DFT results

crystal & space group & functional & result \\
\hline
La$_{12}$Co$_{6}$Ni & Im-3, No. 204 & r²SCAN & formation energy per atom 0.04 eV per atom \\
CsNiRhBr$_{6}$ & P312, No. 149 & r2SCAN+U+rVV10 & m$_{e}$* (∥ ab) 6.2 m_0; electron m* (∥ c) 8.9 m_0 \\